Formula; Symmetry; Method; Remark; Spin moment of Ir [μB]
CsCl-type IrY; -; B3LYP; -; 0.29
IrHo; Pm3̄m, cubic; HSE06; 4f moments left out; 0.29
cubic perovskite IrBaO₃; -; optB88-vdW; -; 0.00
IrO₂; P4₂/mnm, tetragonal; r²SCANh; -; 0.36